Relaxed structures from a DFT study of Al(dmap)(CH3)2 adsorbed on Ni(111)

They can include metastable forms and reference structures, such as a clean host or a free molecule. Learned potentials proposed many of the starting structures, and made any amorphous part.

A slab (AlC7H18NNi100O, net moment 63.3 μB), relaxed in rev-vdW-DF2 with the first 50 atoms held:
128
Lattice="12.3637 0 0 -6.1818 10.7072 0 0 0 25" pbc="T T F"
Ni 0 0 6
Ni 2.473 0 6
Ni 4.946 0 6
Ni 7.418 0 6
Ni 9.891 0 6
Ni -1.236 2.141 6
Ni 1.236 2.141 6
Ni 3.709 2.141 6
Ni 6.182 2.141 6
Ni 8.655 2.141 6
Ni -2.473 4.283 6
Ni 0 4.283 6
Ni 2.473 4.283 6
Ni 4.946 4.283 6
Ni 7.418 4.283 6
Ni -3.709 6.424 6
Ni -1.236 6.424 6
Ni 1.236 6.424 6
Ni 3.709 6.424 6
Ni 6.182 6.424 6
Ni -4.946 8.566 6
Ni -2.473 8.566 6
Ni 0 8.566 6
Ni 2.473 8.566 6
Ni 4.946 8.566 6
Ni 0 1.428 8.019
Ni 2.473 1.428 8.019
Ni 4.946 1.428 8.019
Ni 7.418 1.428 8.019
Ni 9.891 1.428 8.019
Ni -1.236 3.569 8.019
Ni 1.236 3.569 8.019
Ni 3.709 3.569 8.019
Ni 6.182 3.569 8.019
Ni 8.655 3.569 8.019
Ni -2.473 5.71 8.019
Ni 0 5.71 8.019
Ni 2.473 5.71 8.019
Ni 4.946 5.71 8.019
Ni 7.418 5.71 8.019
Ni -3.709 7.852 8.019
Ni -1.236 7.852 8.019
Ni 1.236 7.852 8.019
Ni 3.709 7.852 8.019
Ni 6.182 7.852 8.019
Ni -4.946 9.993 8.019
Ni -2.473 9.993 8.019
Ni 0 9.993 8.019
Ni 2.473 9.993 8.019
Ni 4.946 9.993 8.019
Ni 1.236 0.714 10.025
Ni 3.716 0.706 10.028
Ni 6.177 0.709 10.022
Ni 8.652 0.712 10.027
Ni 11.125 0.715 10.026
Ni 0 2.857 10.03
Ni 2.473 2.852 10.03
Ni 4.945 2.853 10.029
Ni 7.42 2.853 10.03
Ni 9.893 2.855 10.031
Ni -1.233 5 10.027
Ni 1.238 5 10.03
Ni 3.709 4.994 10.031
Ni 6.183 4.994 10.033
Ni 8.657 4.998 10.034
Ni -2.469 7.145 10.046
Ni 2.475 7.144 10.034
Ni 4.946 7.139 10.027
Ni 7.422 7.137 10.024
Ni 0.004 7.155 10.049
Ni -3.696 9.278 10.037
Ni 1.226 9.272 10.049
Ni 3.694 9.275 10.042
Ni 6.18 9.283 10.023
Ni -1.228 9.251 10.118
Ni -0.006 0.011 12.026
Ni 2.457 0.031 12.007
Ni 4.941 0.023 12.03
Ni 7.411 0.039 12
Ni 9.904 0.026 12.017
Ni -1.237 2.15 12.032
Ni 1.231 2.148 12.033
Ni 3.707 2.147 12.03
Ni 6.179 2.152 12.026
Ni 8.655 2.154 12.032
Ni -2.472 4.285 12.028
Ni -0.004 4.278 12.028
Ni 2.475 4.274 12.032
Ni 4.944 4.279 12.034
Ni 7.414 4.28 12.034
Ni -1.223 6.423 12.02
Ni 1.24 6.384 12.011
Ni 3.723 6.407 12.017
Ni 6.176 6.418 12.024
Ni 8.641 6.402 12.025
Ni 4.948 8.568 12.018
Ni 7.381 8.572 11.994
Ni -2.513 8.582 12.136
Ni 2.487 8.573 12.075
Ni 0.052 8.562 12.297
H 2.548 8.609 13.8
C 1.387 8.633 13.855
O -2.99 8.206 14.127
Al -1.215 7.837 14.264
H 4.42 0.243 14.425
H 1.226 9.579 14.394
H 1.234 7.785 14.546
H 6.737 8.507 14.614
H -3.733 10.082 14.61
H -1.302 5.358 14.857
H 6.108 0.265 14.979
C -3.602 9.085 15.079
C 5.075 0.071 15.294
C -0.841 6.225 15.36
H 0.228 5.989 15.475
C 7.402 8.552 15.492
N -1.243 9.383 15.779
H 7.496 7.537 15.907
H 4.803 0.781 16.096
H 6.934 9.212 16.239
C -2.64 9.172 16.263
H -1.29 6.285 16.367
H 0.728 9.341 16.549
H -2.661 8.216 16.81
C -0.298 9.17 16.898
H -2.923 9.982 16.96
H -0.383 8.141 17.266
H -0.516 9.873 17.721
